Computed values

Crystal	Symmetry	Case	Functional	Remark	Result
Ni2Sr2As2N	C2/m	(010)-oriented surface, 9.9 Å slab	DFT-r2SCAN	-	mean distance to the nearest neighbour 2.158 Å; distance between the film's outermost nuclei 8.262 Å; shortest distance between two atoms 1.711 Å
InSiTe3	-	neutral In vacancy in a sheet, 30-atom cell	DFT-r2SCAN	-	height between the outermost atoms 3.913 Å; mean outward shift of the defect site's first shell of neighbours 0.054 Å; largest shift of a host atom 0.208 Å
TaHfB4	P6/mmm	-	LDA+SOC	doubtful	density of states within about 0.4 eV of the Fermi level 0.238 states/eV per atom
MgZrSe2	P63/mmc	(11-20) surface, 9.3 Å film	DFT-HSE06	doubtful: it includes the strain energy of another functional's geometry	surface energy 1.11 J/m2
ScLiNaSbS4	P2/m	-	DFT-PBEsol	-	longitudinal speed of sound in a polycrystal 5.298 km/s; transverse speed of sound in a polycrystal 3.103 km/s; elastic Debye temperature 378.7 K
GaB2P3	P3m1	Mg incorporated on the Ga sublattice (MgGa) (site 1 of 2), 1/8 substitution	DFT-PBEsol	-	density of states within about 0.4 eV of the Fermi level 0.091 states/eV per atom
γ2-Al8Mn5	-	Ru incorporated on the Al sublattice (RuAl) (next to 8 Al and 3 Mn), 1/16 substitution	PET-OMat-S (machine-learned potential)	-	substitution energy -0.51 eV
FeMn3ScLuC4	C2	-	SOGGA11	-	formation energy -0.51 eV/atom
TlNa2PS4	I-42m	(100)-oriented surface, 7.0 Å slab	r2SCAN+rVV10	-	electron affinity 3.20 eV
InGa3	P4mm	-	DFT-PBEsol	-	lattice constant a 4.141 Å; lattice constant c 4.624 Å
Zn6AgAu8	R-3	-	DFT-PBEsol	-	bulk modulus 113 GPa
Tl5ScS4	C2/m	2D form, 1-layer slab	rVV10	doubtful: the gap is so narrow that the bands may be inverted	hole mass (harmonic mean over directions) 0.283 m_e
TiVSi4	C2/m	neutral Si vacancy (next to 4 Si, 1 Ti and 3 V), 36-atom cell	DFT-HSE06	-	density of states within about 0.4 eV of the Fermi level 0.243 states/eV per atom
Mn4AlSnC2	P-6m2	neutral C vacancy, 32-atom cell, from the pure elements	DFT-HSE06	not the ground state; doubtful: it includes the strain energy of another functional's geometry	formation energy -0.60 eV
Sn3MgO4	-	2D form	DFT-PBEsol	doubtful	electron affinity 2.56 eV
Ge6TeSe5	Cm	(010)-oriented surface, 17.8 Å slab	DFT-r2SCAN	-	mean distance to the nearest neighbour 2.547 Å; distance between the film's outermost nuclei 15.82 Å; shortest distance between two atoms 2.390 Å